a-InGaZnO4 obtained at a quenching rate of 270 K ps⁻¹, O atom (bonded to 3 In and 1 Zn at 1.97 to 2.21 Å), defect-free, melt-quenched sample 7 by r²SCAN (remark: such values missed their lab check; a learned potential made the glass) → oxygen-17 quadrupolar coupling C_Q 2.02 MHz, η_Q 0.66